Within PET-OMat-S (machine-learned potential), CuPdO₂ in R-3m is found to have a lowest optical phonon at the zone centre (negative if imaginary) of 141.4 cm⁻¹. Within HSE06, HgAgKS₂ in C2/m (+3% isotropic strain within the (010) plane) is found to have a lattice constant a of 16.31 Å, a lattice constant b of 4.126 Å, a lattice constant c of 9.148 Å, a density of 4.658 g/cm³, a mean distance to the nearest neighbour of 2.626 Å and a shortest distance from Hg to its first shell of neighbours of 2.431 Å. Within PBEsol, In₃YLa₂S₆ in C2/m (+2.25% isotropic strain within the (010) plane) is found to have an electron effective mass of 0.80 m_e. Within r²SCAN+D3(BJ), Sb2STe2 in P2/m (+1% uniaxial strain along [010]) is found to have a theoretical band gap of 0.17 eV. Within PBEsol, InSr in P6₃/mmc (remark: doubtful) is found to have a density of states within about 0.2 eV of the Fermi level of 0.705 states/eV per atom. An ultrathin sheet of ordered SnSe₀.₇₅Te₀.₂₅ (isotropic in-plane strain of +2.25%) was studied in GW (G₀W₀@r²SCAN), where its theoretical band gap equals 2.32 eV. NaSnF2I in P21/m was studied in PET-MAD-S 1.6 (machine-learned potential), where its lowest optical phonon at the zone centre (negative if imaginary) equals 25.54 cm⁻¹. Hg₅MgSeTe₅ in P3m1 was studied in PET-OMat-S (machine-learned potential) (remark: without LO-TO splitting), where its highest zone-center phonon equals 235 cm-1. Within HSE06, GaGdO3 in Cmcm is found to have a largest spin moment on one atom of 6.849 μB. Bi3O4Br in P4/mmm was studied in vdW-DF3-opt2, where its elastic constant C13 equals 33.20 GPa, its elastic constant C33 equals 76.91 GPa, its elastic constant C44 equals 24.40 GPa, its Poisson's ratio (Hill average) equals 0.281, its longitudinal speed of sound in a polycrystal equals 3.582 km/s and its transverse speed of sound in a polycrystal equals 1.976 km/s. LiSeAsS in Cm was studied in MN12-SX, where its theoretical smallest direct gap equals 1.045 eV, its hole mass (harmonic mean over directions) equals 0.110 m_e and its median energy of the optical transitions equals 1.691 eV. Within WC, Al₆PtCoRh₄ in P4/mmm is found to have a theoretical band gap of 0.00 eV.